Computed values

- InGaSeS in #6: r2SCAN+SOC conduction-band effective mass 0.40 m₀
- cinnabar (HgS) in #154, biaxially strained by +2% in the (0001) plane: PBEsol on HSE06 bands + SOC electron mobility averaged over all directions at room temperature 42.19 cm²/Vs, average electron mobility in the strained plane at room temperature 34.53 cm²/Vs, electron mobility μ_⊥ (perpendicular to the strained plane, T = 300 K) 57.50 cm²/Vs [experiment: unstrained HgS (cinnabar (α, hexagonal), P3121): electron mobility 45 cm²/(V s)]
- Rb2NaRhI5Br in #8: r2SCAN mass density 4.136 g/cc, mean nearest-neighbour distance 2.868 Å, length of lattice vector a 13.72 Å, length of lattice vector b 7.974 Å, unit-cell edge length c 7.454 Å, conventional unit cell angle β 95.15 deg
- Mg2SiO4 in #164: DD-RSH-CAM calculated lowest direct bandgap 9.196 eV [experiment: Mg2SiO4 (forsterite, Pnma): band gap 7.8 eV]
- ordered Zr0.75Ti1.25N in #44: PBEsol formation energy from the elements -1.40 eV atom⁻¹
- K2PdClBr3 in #38: GW (G0W0@r2SCAN) calculated electronic band gap 3.58 eV
- Cs2Pb2I3Cl2Br in Amm2: PBEsol hole eff. mass (directional harmonic avg.) 0.194 m₀, maximum zone-centre vibrational frequency of the computational cell 215.6 1/cm
- B20 MnGe: CHGNet 0.3.0 (machine-learned potential) atomic volume 13.4 Å3/atom
- BaInGa3 in #119: PET-MAD-S 1.6 (machine-learned potential) lowest zone-centre optic mode frequency (negative when imaginary) 62.19 1/cm
- Cd4MgZnSe5Te in #8: LDA (remark: doubtful: it includes the strain energy of another functional's geometry) formation energy from the elements -0.58 eV atom⁻¹
- KScSe2 in P-3m1: SCAN (remark: doubtful: it includes the strain energy of another functional's geometry) formation energy from the elements -1.84 eV atom⁻¹
- gamma-SrRh2As2, +3.6% strain applied along the [001] axis: r2SCAN mean density of states in a window of roughly ±0.2 eV centred on E_F 0.538 states/eV per atom, total energy per atom referenced to zero strain 4.138 meV atom⁻¹, uniaxial tensile stress (negative in compression) 2.117 GPa
- CdO in #160: PET-OMAD-S (machine-learned potential) lowest zone-centre optic mode frequency (negative when imaginary) 34.18 1/cm
- Na3CrMo2O6 in #12: vdW-DF-C09 (remark: not the ground state) maximum local spin moment 2.387 μB
- ordered Sn0.5Ge0.125Si0.375 in #160: optB88-vdW formation energy from the elements 0.19 eV atom⁻¹
- ZnSiN2 in #160, at 20 GPa: PBEsol+D3 calculated lowest direct bandgap 1.253 eV